Computed values

| Crystal | Case | Functional | Remark | Thermochemical onset at 0 K [eV] |
|---|---|---|---|---|
| the gas-phase dissociative ionization e⁻ + Ir(CO)(PF3) → Ir(CO) + PF3⁺ + 2 e⁻ | - | r²SCAN-D4//ωB97X-D3(BJ) | not checked against measurements | 12.97 |
| the gas-phase dissociative ionization e⁻ + InMe(OEt) → In(OEt) + CH3⁺ + 2 e⁻ | - | B2GP-PLYP-D3(BJ)//ωB97X-D3(BJ) | not checked against measurements | 10.31 |
| the gas-phase dissociative ionization e⁻ + SiFCl2Br → SiCl2Br⁺ + F + 2 e⁻ | - | PBE0-D3(BJ)//ωB97X-D3(BJ) | not checked against measurements | 14.11 |
| the gas-phase dissociative ionization e⁻ + GaMe2(iBu) → GaMe2⁺ + iBu + 2 e⁻ | - | PBE0-D3(BJ)//ωB97X-D3(BJ) | not checked against measurements | 8.88 |
| gas-phase dissociative electron attachment e⁻ + Hdmap → CH2NMe2⁻ + CH3CHOH | parent molecule: 1-dimethylamino-2-propanol | B2GP-PLYP-D3(BJ)//ωB97X-D3(BJ) | not checked against measurements | 3.63 |
| gas-phase ion-pair formation e⁻ + InH2(iPr) → InH2⁻ + iPr⁺ + e⁻ | - | PBE0-D3(BJ)//ωB97X-D3(BJ) | not checked against measurements | 8.21 |
| gas-phase dissociative electron attachment e⁻ + Ag(CNMe) → Ag⁻ + CNMe | CNMe: methyl isocyanide | CCSD(T)//ωB97X-D3(BJ) | not checked against measurements | -0.99 |
| gas-phase dissociative ionization e⁻ + CF3CH=CF2 → CF2=CH⁺ + CF3 + 2 e⁻ | parent molecule: 1,1,3,3,3-pentafluoropropene | PBE0-D3(BJ)//ωB97X-D3(BJ) | a ground state's spin is unsure | 14.71 |
| gas-phase reaction e + Ni(CO)<sub>2</sub>(OH<sub>2</sub>) → H<sub>2</sub>O⁺ + Ni(CO)<sub>2</sub> + 2e | - | CCSD(T)//ωB97X-D3(BJ) | not checked against measurements; some of this molecule's thresholds have a large triples correction | 13.19 |
| the gas-phase dissociative ionization e⁻ + AuMe(NH3) → Au(NH3) + CH3⁺ + 2 e⁻ | - | PBE0-D3(BJ)//ωB97X-D3(BJ) | not checked against measurements | 13.28 |
| the gas-phase dissociative ionization e⁻ + WPhF5 → WPhF4⁺ + F + 2 e⁻ | - | PBE0-D3(BJ)//ωB97X-D3(BJ) | not checked against measurements | 11.79 |
| the gas-phase dissociative ionization e⁻ + CrOBr2 → CrOBr + Br⁺ + 2 e⁻ | - | CCSD(T)//ωB97X-D3(BJ) | not checked against measurements; some of this molecule's thresholds have a large triples correction; spin-contaminated | 14.80 |
| gas-phase ion-pair formation e⁻ + NiMe → Ni⁺ + CH3⁻ + e⁻ | - | r²SCAN-D4//ωB97X-D3(BJ) | not checked against measurements; the double hybrid and the other functionals disagree | 10.82 |
| appearance of H⁺ from gaseous Si<sub>2</sub>H<sub>5</sub>Cl under electron impact (co-products: SiH<sub>2</sub>ClSiH<sub>2</sub> + 2 e⁻) | parent molecule: chlorodisilane | r²SCAN-D4//ωB97X-D3(BJ) | not checked against measurements | 17.17 |
| gas-phase dissociative ionization e⁻ + Hdmpd → CH3CCHC(CH2)CH3⁺ (rearranged) + CH3 + 2 e⁻ | parent molecule: 2,4-dimethyl-1,3-pentadiene | PBE0-D3(BJ)//ωB97X-D3(BJ) | - | 9.80 |
| gas-phase ion-pair formation e⁻ + HfEtCl2 → HfCl2⁻ + C2H5⁺ + e⁻ | - | ωB97M-V//ωB97X-D3(BJ) | not checked against measurements | 9.53 |
| the gas-phase ion-pair formation e⁻ + BBrI2 → BBrI⁺ + I⁻ + e⁻ | - | CCSD(T)//ωB97X-D3(BJ) | not checked against measurements | 7.29 |
| gas-phase DI process e⁻ + La(CF<sub>3</sub>)<sub>2</sub> → La(CF<sub>3</sub>)⁺ + CF<sub>3</sub> + 2e⁻ accompanied by isomerization of the fragment ion | - | ωB97M-V//ωB97X-D3(BJ) | not checked against measurements; the neutral has a lower form | 7.18 |
| electron-impact ion-pair formation from gas-phase AsO<sub>2</sub>H giving rearranged As(O)H⁺ and O⁻ | - | B2GP-PLYP-D3(BJ)//ωB97X-D3(BJ) | not checked against measurements | 10.40 |
| gas-phase dissociative electron attachment e⁻ + Se(vinyl)2 → Se(vinyl)⁻ + C2H3 | - | ωB97M-V//ωB97X-D3(BJ) | not checked against measurements | 0.98 |
| appearance of Cl⁺ from gaseous ScCl<sub>2</sub> under electron impact (co-products: ScCl + 2 e⁻) | - | CCSD(T)//ωB97X-D3(BJ) | not checked against measurements; a ground state's spin is unsure | 17.72 |
| gas-phase dissociative electron attachment e⁻ + Zr(MeCp)2Me(OMe) → Zr(MeCp)Me(OMe)⁻ + MeCp | - | ωB97M-V//ωB97X-D3(BJ) | not checked against measurements | 3.79 |
| gas-phase DEA reaction Ga(O)H + e⁻ → GaH + O⁻ | - | B2GP-PLYP-D3(BJ)//ωB97X-D3(BJ) | not checked against measurements | 3.07 |
| gas-phase ion-pair formation e⁻ + HfF4(NMe3) → HfF3(NMe3)⁺ + F⁻ + e⁻ | - | ωB97M-V//ωB97X-D3(BJ) | not checked against measurements | 9.05 |
| the gas-phase dissociative ionization e⁻ + MoBr2(CO)2 → MoBr(CO)2⁺ + Br + 2 e⁻ | - | PBE0-D3(BJ)//ωB97X-D3(BJ) | not checked against measurements; a ground state's spin is unsure | 11.31 |
| gas-phase ion-pair formation e⁻ + Hnacnac → CH3NC(CH3)CHCCH3⁺ (rearranged) + NHMe⁻ + e⁻ | parent molecule: N,N'-dimethyl-2,4-pentanediimine (enamine) | r²SCAN-D4//ωB97X-D3(BJ) | not checked against measurements | 9.10 |
| gas-phase dissociative electron attachment e⁻ + GaH(OiPr) → GaH + OiPr⁻ | - | CCSD(T)//ωB97X-D3(BJ) | not checked against measurements | 0.61 |
| CuF⁺ + OH + 2e⁻ channel in electron ionization of gas-phase CuF(OH) | - | r²SCAN-D4//ωB97X-D3(BJ) | not checked against measurements | 13.59 |
| ion-pair process e⁻ + Ru(CO)(PH<sub>3</sub>) → [Ru(PH<sub>3</sub>)]⁻ + [CO]⁺ + e⁻ (gas phase) | - | PBE0-D3(BJ)//ωB97X-D3(BJ) | not checked against measurements; a ground state's spin is unsure | 15.68 |
| the gas-phase dissociative ionization e⁻ + CoH → Co⁺ + H + 2 e⁻ | - | r²SCAN-D4//ωB97X-D3(BJ) | not checked against measurements; the double hybrid and the other functionals disagree | 10.59 |
| gas-phase dissociative ionization e⁻ + MoCl2(PMe3) → MoCl(PMe3)⁺ + Cl + 2 e⁻ | - | PBE0-D3(BJ)//ωB97X-D3(BJ) | not checked against measurements | 10.45 |
| electron-impact fragmentation of In(OH)<sub>3</sub> gas into the positive ion In(OH)<sub>2</sub>⁺ and the negative ion OH⁻ | - | B2GP-PLYP-D3(BJ)//ωB97X-D3(BJ) | not checked against measurements | 9.46 |